Task: estimate the HSE06+D3 result for AlF<sub>2</sub>Br in C2/m.
Answer: computed bandgap 5.74 eV